Calculated properties

MgSb2Sn [I-42d, #122], gap: own, wavelength: 193, period: 100, width: 30, height: 150 by r2SCAN+rVV10, with independent particles -> film's refractive index n at 193 nm 0.93, film's extinction coefficient k at 193 nm 2.16